With PET-OMat-S (machine-learned potential), we obtain for Mg₂Pt₂AlGa [P-3m1, No. 164] (superlattice with a 2 + 2 repeat) a compression modulus of 103 GPa.